Calculated properties

1. cadmium selenide (CdSe) [F$\bar{4}$3m], coherent twin boundary with (111) as the twin plane, a rotation twin, repeated every 36 Å: TASK on r²SCAN geometries (remark: not checked against measurements; a shift away from the gap comes only from the repetition) calculated BGN -0.006 eV, valence band maximum relative to that of the perfect crystal 0.002 eV, ΔE$_{c}$ relative to the perfect crystal (positive = higher in energy) 0.008 eV